According to r2SCAN, Cr8Co6PdPt in P2/m has a density of states within about 0.4 eV of the Fermi level of 0.832 states/eV per atom, a spin polarisation near the Fermi level of 85.76 %, a shear modulus (Hill average) of 108.4 GPa, a Young's modulus (Hill average) of 278.0 GPa, a largest spin moment on one atom of 2.489 μB and a Poisson's ratio (Hill average) of 0.282.
At the PBEsol level, Mn7Co in I4/mmm shows a density of 8.760 g/cm³, a mean distance to the nearest neighbour of 2.442 Å, a lattice constant a of 3.488 Å, a lattice constant c of 13.82 Å and a mean distance from the Co site to its 12 nearest neighbours of 2.458 Å.
According to LDA, Pt2CuGa in P4/mmm has a formation energy of -0.5 eV per atom.
According to HSE06, CoNi3Si4 in R3 (+3% biaxial (11-20) strain at constant perpendicular cell length) has a theoretical band gap of 0.0 eV.
At the r2SCAN level, BeCd4S5 in R3m shows a hole mass (harmonic mean over directions) of 0.443 m_e.
At the SCAN level, Ge4P5N3 in R3 (remark: doubtful: it includes the strain energy of another functional's geometry) shows a formation energy of 0.3 eV per atom.
At the r2SCAN+D3(BJ) level, C18H10S4 in P-1 (P = 2 GPa) shows a longest distance from S to its first shell of neighbours of 1.749 Å and a change in volume of -11.66 %.
According to PBEsol, FeNiMn2O6 in R3 (remark: not the ground state; doubtful: the cell isn't fully relaxed) has a reflectance at 589 nm of 39.90 %, a refractive index at 589 nm of 2.197, an extinction coefficient at 589 nm of 2.098, a refractive index at 193 nm of 1.498 and an extinction coefficient at 193 nm of 1.544.